rhombohedral NiTiO3 (nickel titanate) in R3, no. 146 by vdW-DF2 (remark: doubtful: it includes the strain energy of another functional's geometry) => ΔE relative to the R32 ordered structure (88% unlike pairs) 8.747 meV/atom